Calculated properties

[LDA] hexagonal YInO3 [P63cm], lead replacing yttrium (site 2 of 2), 1 in 6: net spin moment of the cell = 0.936 μB, largest spin moment on one atom = 0.209 μB
[MACE-MPA-0 (machine-learned potential)] calcium mercury oxide CaHgO2 [P63/mmc], (11-20) surface, 8.9 Å film: surface energy = 0.62 J/m²
[r2SCAN] Hf2Ni4ZnAl intermetallic [P-3m1], (10-10) surface, 7.0 Å film: work function = 3.90 eV
[PBEsol] double perovskite Ba2EuNbO6 [I4/m]: lattice constant a = 5.946 Å, lattice constant c = 8.553 Å
[MS-B86bl] hafnium zirconium vanadium selenide HfZrVSe6 [R3]: net magnetic moment = 0.13 μB per atom
[r2SCAN] Co2CuAl3 intermetallic [P4/mmm], manganese replacing copper, 1 in 4: lattice constant a = 2.819 Å, lattice constant c = 8.835 Å, mean distance from the doped site to its 14 nearest neighbours = 2.669 Å, change in volume per atom = -0.650 %
[r2SCAN+D3(BJ)] Ca2FeO3Br [P4/nmm], ultrathin sheet, 2 layers (remark: not the ground state): net magnetic moment = 0.67 μB per atom
[PBEsol] indium gallium phosphide InGa5P6 [Pmm2], silicon replacing gallium (site 3 of 3), 1 in 10: lattice constant a = 3.904 Å, lattice constant b = 11.82 Å, lattice constant c = 5.401 Å, mean distance from the doped site to its 4 nearest neighbours = 2.281 Å, change in volume per atom = -0.486 %